rhombohedral ZnCdGe2O6 in R3 by PW91 (remark: doubtful) → harmonic mean of the directional hole effective masses 2.447 m_0
Ba3P4 in Fdd2 by TASK → harmonic mean of the directional hole effective masses 0.815 m_0
rhombohedral MnSbS3 in R-3, (0001) in-plane biaxial strain of -0.8% by r²SCAN+rVV10 → harmonic mean of the directional hole effective masses 1.291 m_0, largest on-site spin moment 2.981 μB
tetragonal Nb2LuLaO8 in I-4 by AM05 (remark: doubtful) → harmonic mean of the directional hole effective masses 1.899 m_0